Nb3Sn on a Si(110) substrate by r2SCAN with HSE06 band edges (remark: this method failed its lab check) -> φ_Bn 0.25 eV, φ_Bp 0.87 eV
Sn(100) on ZnO(10−10) (wurtzite structure) by r2SCAN+rVV10 with HSE06 band edges -> φ_Bn -0.21 eV
tetragonal CoSn2(101) contact on rhombohedral MgCN2(01-12) by r2SCAN+rVV10 with HSE06 band edges (remark: this method failed a lab check: a barrier's change between two metals on one substrate) -> φ_Bn 2.86 eV, φ_Bp 2.16 eV
Pa-3 PdAs2(110) on Pnma LaLuO3(001) by r2SCAN+rVV10 with HSE06 band edges (remark: this method failed a lab check: a barrier's change between two metals on one substrate) -> φ_Bn 4.35 eV, φ_Bp 2.21 eV
Yb on Ge(001) by r2SCAN with HSE06 band edges -> φ_Bn 0.26 eV, φ_Bp 0.39 eV
V2Ga5 on a Ga2AsP(001) substrate by r2SCAN with HSE06 band edges (remark: this method failed its lab check) -> φ_Bn 1.01 eV, φ_Bp 0.80 eV
ZrNi3 on a GaN(000-1) substrate by r2SCAN with HSE06 band edges (remark: this method failed its lab check) -> φ_Bn 0.76 eV, φ_Bp 2.39 eV
cubic ZrIr3(110) contact on cubic Gd2O3(110) by r2SCAN+rVV10 with HSE06 band edges (remark: this method failed a lab check: a barrier's change between two metals on one substrate; 4f levels left out) -> φ_Bn 2.06 eV, φ_Bp 3.33 eV
a-La0.6Al0.4O1.5–InGaSb2 interface by r2SCAN with hybrid band edges (remark: a learned potential made the glass; this method failed its lab check) -> CBO (barrier for electrons) 2.95 eV, VBO (barrier for holes) 2.897 eV
(001)-oriented MoSi2 contact on (110)-oriented silicon, with nitrogen substituted for silicon at the interface, 1.59×10¹⁴/cm² by r²SCAN (remark: another sort of site lies lower; a lone dopant may differ; an idealized interface; this method failed its lab check) -> electron injection barrier at the contact 0.59 eV, hole barrier height 0.19 eV
Fm-3m TaN(100) on R-3m RbSmSe2(10-14) by r2SCAN+rVV10 with HSE06 band edges (remark: this method failed a lab check: a barrier's change between two metals on one substrate; 4f levels left out) -> φ_Bn 0.37 eV, φ_Bp 2.14 eV
TaAl3 on a H-terminated diamond(100) substrate by r2SCAN with HSE06 band edges (remark: this method failed its lab check) -> φ_Bn 4.91 eV, φ_Bp 0.38 eV
a-Hf0.7Si0.3O2–Ge interface by r2SCAN with hybrid band edges (remark: a learned potential made the glass; this method failed its lab check) -> CBO (barrier for electrons) 3.202 eV, VBO (barrier for holes) 3.081 eV
TiH2 on an InAlP2(001) substrate by r2SCAN with HSE06 band edges (remark: this method failed its lab check) -> φ_Bn 0.90 eV, φ_Bp 1.33 eV
Ti2Ga on an InAlAs2(001) substrate by r2SCAN with HSE06 band edges (remark: this method failed its lab check) -> φ_Bn 0.45 eV, φ_Bp 0.91 eV
Nb on Si(111) by r2SCAN with HSE06 band edges -> φ_Bn 0.41 eV, φ_Bp 0.70 eV; vs experimental value: Nb on Si: Schottky barrier for electrons = 0.58 eV (1e+16 carriers per cm³, n-type, no sputter cleaning before Nb deposition), Schottky barrier for holes = 0.41 eV (p-type Si)
tetragonal MnIr(110) contact on cubic LaN(100) by r2SCAN+rVV10 with HSE06 band edges (remark: this method failed a lab check: a barrier's change between two metals on one substrate) -> φ_Bn -0.24 eV, φ_Bp 0.88 eV
V(110)/wolframite-type InTaO4(010) by r2SCAN+rVV10 with HSE06 band edges -> φ_Bn 1.29 eV
hexagonal NiAs(10-10) contact on HfO2(110) [Pca21] by r2SCAN+rVV10 with HSE06 band edges (remark: this method failed a lab check: a barrier's change between two metals on one substrate) -> φ_Bn 2.07 eV, φ_Bp 3.97 eV
tetragonal Pt3Ge(112) contact on rhombohedral KLaO2(10-14) by r2SCAN+rVV10 with HSE06 band edges (remark: this method failed a lab check: a barrier's change between two metals on one substrate) -> φ_Bn 2.66 eV, φ_Bp 2.47 eV
YIr on a GaN(0001) substrate by r2SCAN with HSE06 band edges (remark: this method failed its lab check) -> φ_Bn 0.62 eV, φ_Bp 2.53 eV
tetragonal Nb5Si3(110) contact on orthorhombic BaGeO3(001) by r2SCAN+rVV10 with HSE06 band edges (remark: this method failed a lab check: a barrier's change between two metals on one substrate) -> φ_Bn 0.23 eV, φ_Bp 5.27 eV
P-3m1 Ti2O(10-10) on P63/mmc AgAlO2(10-10) by r2SCAN+rVV10 with HSE06 band edges (remark: this method failed a lab check: a barrier's change between two metals on one substrate) -> φ_Bn 0.24 eV, φ_Bp 2.64 eV
Ga(010)/scheelite-type CaMoO4(001) by r2SCAN+rVV10 with HSE06 band edges -> φ_Bn 0.53 eV